DFT results

We ran r²SCAN+rVV10 on triclinic C10H10N4S (space group #2) and found that its C 2p orbital occupancy per atom is 2.7, its normalized first moment of the occupied C 2p projected density of states about the VBM is -5.13 eV, its H 1s orbital occupancy per atom is 0.7, its normalized first moment of the occupied H 1s projected density of states about the VBM is -6.01 eV, its N 2p orbital occupancy per atom is 3.1 and its normalized first moment of the occupied N 2p projected density of states about the VBM is -5.32 eV.
When Zr2GaAl3 (space group R-3m) is calculated with r2SCAN, the Zr 4d orbital occupancy per atom is 3.2, the occupied Zr 4d band center relative to the Fermi level is -1.79 eV, the Ga 4s orbital occupancy per atom is 1.0, the occupied Ga 4s band center relative to the Fermi level is -7.42 eV, the Ga 4p orbital occupancy per atom is 2.4 and the occupied Ga 4p band center relative to the Fermi level is -3.87 eV.
We ran r2SCAN on monoclinic Ca-Rh-Cu compound Ca2RhCu (space group #11) and found that its Rh 4d orbital occupancy per atom is 9.0, its occupied Rh 4d band center relative to the Fermi level is -1.70 eV, its Cu 3d orbital occupancy per atom is 9.8 and its occupied Cu 3d band center relative to the Fermi level is -2.87 eV.
We ran r²SCAN+rVV10 on triclinic C14H18F2N6O6 (space group #2) and found that its C 2p orbital occupancy per atom is 2.4, its normalized first moment of the occupied C 2p projected density of states about the VBM is -5.44 eV, its H 1s orbital occupancy per atom is 0.6, its normalized first moment of the occupied H 1s projected density of states about the VBM is -6.03 eV, its O 2p orbital occupancy per atom is 4.7 and its normalized first moment of the occupied O 2p projected density of states about the VBM is -3.62 eV.